InAs (indium monoarsenide) (F-43m, cubic), sheared along [110] on (001), cell otherwise free to relax by r²SCAN -> shortest interatomic distance d(In–As) at the highest stress for pairs that were neighbours before straining 2.58 Å, d_max(In–As) at peak stress over pairs that are neighbors at zero strain 2.87 Å